formula, space group, system, functional, remark, "Ca impurity formation energy in the Ru-rich limit, referenced to bulk Ca [eV]", "Ca impurity formation energy in the Si-rich limit, referenced to bulk Ca [eV]"
ruthenium monosilicide, "Pm-3m, #221", "Ca(Ru) center, element-rich limits at μ_i = μ_i(pure element) or where a vacancy formation energy reaches zero, other compounds neglected", RPBE on r2SCAN geometries, not checked against measurements; may not be converged with the cell's size, 3.31, 2.84